TaGe [P6_3/mmc, #194] / MACE-MPA-0 (machine-learned potential) / ΔE relative to P213 144.4 meV atom⁻¹
VSi [Fm-3m, #225] / PET-OMat-S (machine-learned potential) / ΔE relative to P213 428.1 meV atom⁻¹